First-principles data

According to r²SCAN + Landauer transport, the B20 CoSi(001) / 7.8 O atoms per nm² / B20 CoSi(001) junction (listed from the bottom up, close-packed rows parallel) (remark: this method missed its lab check on sharp joins of pure metals; an idealized interface; sensitive to the cell, as the crystal has few channels; a lower structure may exist) has a specific resistance of one spin channel alone (spin up) of 93.1 fΩ m² and a specific resistance of one spin channel alone (spin down) of 795 fΩ m².
According to RPBE//rev-vdW-DF2, bond scission in MoO(HCl)(NH2)Cl* to give MoO(NH2)Cl* and HCl* on a β-Mo2N(001) slab terminated by Mo and N atoms (remark: this method puts whole depositions too far uphill) has a reaction energy (each species adsorbed separately) of -0.08 eV.
According to CCSD(T)//ωB97X-D3(BJ), the gas-phase DEA channel Si(SiH3)2 + e⁻ → Si(SiH3)⁻ + SiH3 (remark: not checked against measurements) has a thermochemical threshold energy at 0 K of 0.91 eV.
At the r²SCAN-D4/SMD//B3LYP-D4 level, the transformation of HF plus Si(OH)3(NH2) into NH3 plus SiF(OH)3 under aqueous conditions (1 molar in pure water, molecules treated as undissociated, explicit solvent omitted) (remark: checked against only a few measurements; the continuum hydrates HF too weakly) shows a Gibbs energy of reaction at 25 °C of -83.5 kJ/mol.